amorphous phase of InGaZnO₄ (270 K/ps quench), Zn atom (bonded to 5 O; 2.52 Å from the defect) at interstitial H (charge +1; as a hydroxyl; nearest metals Ga at 2.3 Å, Zn at 2.5 Å, Zn at 2.7 Å, In at 2.8 Å and In at 3.5 Å) / LAK on r²SCAN geometries (remark: such values missed their lab check; a learned potential made the glass; includes a lasting rearrangement of the glass) / quadrupole coupling C_Q of ⁶⁷Zn: 24.4 MHz
a-InGaZnO (In:Ga:Zn = 3:1:2), Zn atom (bonded to 4 O; 3.99 Å from the defect) at interstitial H (charge +1; as a hydroxyl; nearest metals In at 2.6 Å, In at 2.7 Å, In at 2.8 Å, Ga at 2.8 Å and In at 2.9 Å) / r2SCAN meta-GGA (remark: such values missed their lab check; a learned potential made the glass) / quadrupole coupling C_Q of ⁶⁷Zn: 17.6 MHz / field-gradient asymmetry η: 0.71
amorphous oxide of Ga and Zn in the atomic ratio 1:5, Zn atom (bonded to 4 O; 3.64 Å from the defect) at an O vacancy holding two H (charge 0; as two H on metals; the missing O was bonded to 2 Ga and 1 Zn; nearest metals Ga at 1.7 Å, Zn at 1.9 Å, Ga at 2.9 Å, Zn at 3.4 Å and Zn at 3.6 Å) / HSE06 on r²SCAN geometries (remark: such values missed their lab check; a learned potential made the glass; includes a lasting rearrangement of the glass) / quadrupole coupling C_Q of ⁶⁷Zn: -19.1 MHz
amorphous oxide of Ga and Zn in the atomic ratio 5:1, Zn atom (bonded to 5 O at 1.95 to 2.14 Å), pristine structure from quench run 2 / r2SCAN meta-GGA (remark: such values missed their lab check; a learned potential made the glass) / quadrupole coupling C_Q of ⁶⁷Zn: 27.4 MHz / field-gradient asymmetry η: 0.64
amorphous In-Ga-Zn oxide (In:Ga:Zn = 1:1:2), Zn atom (bonded to 4 O; 3.59 Å from the defect) at an O vacancy (charge 0; the missing O was bonded to 1 In and 3 Zn; nearest metals In at 1.6 Å, Zn at 1.8 Å, Zn at 2.3 Å, Zn at 2.4 Å and Ga at 3.6 Å) / r2SCAN meta-GGA (remark: such values missed their lab check; a learned potential made the glass) / quadrupole coupling C_Q of ⁶⁷Zn: -16.2 MHz / field-gradient asymmetry η: 0.06
a-InGaZnO (In:Ga:Zn = 1:2:1), Zn atom (bonded to 4 O; 3.49 Å from the defect) at interstitial H (charge +1; as a hydroxyl; nearest metals Ga at 2.4 Å, Ga at 2.4 Å, Ga at 2.7 Å, Ga at 2.8 Å and Ga at 3.2 Å) / HSE06 on r²SCAN geometries (remark: such values missed their lab check; a learned potential made the glass; includes a lasting rearrangement of the glass) / quadrupole coupling C_Q of ⁶⁷Zn: 27.9 MHz
a-InGaZnO (In:Ga:Zn = 3:1:1), Zn atom (bonded to 4 O; 2.78 Å from the defect) (the lower in coupling of 2 such) at an O vacancy holding two H (charge 0; as two H on metals; the missing O was bonded to 1 In and 3 Zn; nearest metals Zn at 1.9 Å, Zn at 2.1 Å, In at 2.1 Å, Zn at 2.8 Å and Zn at 3.3 Å) / LAK on r²SCAN geometries (remark: such values missed their lab check; a learned potential made the glass) / quadrupole coupling C_Q of ⁶⁷Zn: -15.7 MHz
amorphous In-Zn oxide (In:Zn = 1:5), Zn atom (bonded to 4 O; 2.62 Å from the defect) at interstitial H (charge -1; as a hydroxyl; nearest metals Zn at 2.4 Å, Zn at 2.5 Å, Zn at 2.5 Å, Zn at 2.6 Å and Zn at 2.7 Å) / HSE06 on r²SCAN geometries (remark: such values missed their lab check; a learned potential made the glass; metals trap two of the electrons, and in HSE06 such forms are almost never as stable as charge +1; includes a lasting rearrangement of the glass; the sign means little, as η is near 1) / quadrupole coupling C_Q of ⁶⁷Zn: -13.0 MHz
amorphous oxide of In and Zn in the atomic ratio 1:3, Zn atom (bonded to 4 O; 3.76 Å from the defect) at an O vacancy holding one H (charge +1; as H on metal; the missing O was bonded to 3 In and 1 Zn; nearest metals Zn at 2.0 Å, In at 2.1 Å, In at 2.2 Å, In at 2.7 Å and Zn at 2.8 Å) / HSE06 on r²SCAN geometries (remark: such values missed their lab check; a learned potential made the glass) / quadrupole coupling C_Q of ⁶⁷Zn: 9.8 MHz
a-InGaZnO (In:Ga:Zn = 2:3:1), Zn atom (bonded to 5 O; to 4 O without the defect; 3.55 Å from the defect) at interstitial H (charge +1; as a hydroxyl; nearest metals Ga at 2.4 Å, In at 2.6 Å, In at 2.9 Å, Zn at 3.0 Å and Ga at 3.1 Å) / LAK on r²SCAN geometries (remark: such values missed their lab check; a learned potential made the glass; includes a lasting rearrangement of the glass) / quadrupole coupling C_Q of ⁶⁷Zn: 17.9 MHz
a-InGaZnO (In:Ga:Zn = 1:3:6), Zn atom (bonded to 4 O; 3.59 Å from the defect) at an O vacancy holding two H (charge 0; as two H on metals; the missing O was bonded to 1 Ga and 3 Zn; nearest metals Zn at 2.0 Å, Zn at 2.1 Å, Ga at 2.6 Å, Zn at 2.8 Å and Zn at 3.3 Å) / r2SCAN meta-GGA (remark: such values missed their lab check; a learned potential made the glass) / quadrupole coupling C_Q of ⁶⁷Zn: 26.4 MHz / field-gradient asymmetry η: 0.51
amorphous oxide of In and Zn in the atomic ratio 1:1, Zn atom (bonded to 4 O; 3.52 Å from the defect) at an O vacancy holding one H (charge +1; as H on metal; the missing O was bonded to 1 In and 3 Zn; nearest metals Zn at 1.7 Å, In at 2.2 Å, Zn at 2.4 Å, Zn at 2.5 Å and In at 3.3 Å) / r2SCAN meta-GGA (remark: such values missed their lab check; a learned potential made the glass) / quadrupole coupling C_Q of ⁶⁷Zn: 21.8 MHz / field-gradient asymmetry η: 0.70
a-InGaZnO (In:Ga:Zn = 2:1:1), Zn atom (bonded to 3 O; to 4 O without the defect; 1.71 Å from the defect) at an O vacancy (charge 0; the missing O was bonded to 3 In and 1 Zn; nearest metals Zn at 1.7 Å, In at 1.8 Å, In at 2.2 Å, In at 2.6 Å and Zn at 3.5 Å) / LAK on r²SCAN geometries (remark: such values missed their lab check; a learned potential made the glass; the sign means little, as η is near 1) / quadrupole coupling C_Q of ⁶⁷Zn: 16.3 MHz
a-InGaZnO (In:Ga:Zn = 1:3:2), Zn atom (neighbours O at 1.94, 1.95, 1.95 and 2.06 Å; nearest metal Ga at 3.10 Å; 2.58 Å from the defect) at interstitial H (charge +1; as a hydroxyl; nearest metals Zn at 2.5 Å, In at 2.5 Å, Ga at 2.5 Å, Zn at 2.6 Å and In at 2.7 Å) / HSE06 on r²SCAN geometries (remark: such values missed their lab check; a learned potential made the glass) / quadrupole coupling C_Q of ⁶⁷Zn: 18.7 MHz / field-gradient asymmetry η: 0.38
amorphous In-Ga-Zn oxide (In:Ga:Zn = 5:1:6), Zn atom (bonded to 4 O; 2.60 Å from the defect) at interstitial H (charge -1; as a hydroxyl; nearest metals Zn at 2.4 Å, Ga at 2.5 Å, Zn at 2.6 Å, In at 2.8 Å and In at 3.0 Å) / HSE06 on r²SCAN geometries (remark: such values missed their lab check; a learned potential made the glass; it may ionize in a larger cell; metals trap two of the electrons, and in HSE06 such forms are almost never as stable as charge +1) / quadrupole coupling C_Q of ⁶⁷Zn: -15.6 MHz
a-InGaZnO (In:Ga:Zn = 1:4:1), Zn atom (with a share of the trapped electrons; neighbours O at 1.94, 1.97 and 2.19 Å; nearest metal Ga at 2.37 Å; 2.88 Å from the defect) at interstitial H (charge -1; as a hydroxyl; nearest metals Ga at 2.4 Å, Ga at 2.4 Å, Ga at 2.4 Å, Ga at 2.5 Å and Ga at 2.8 Å) / r2SCAN meta-GGA (remark: such values missed their lab check; a learned potential made the glass; it may ionize in a larger cell; metals trap two of the electrons, and in HSE06 such forms are almost never as stable as charge +1) / quadrupole coupling C_Q of ⁶⁷Zn: 20.1 MHz / field-gradient asymmetry η: 0.48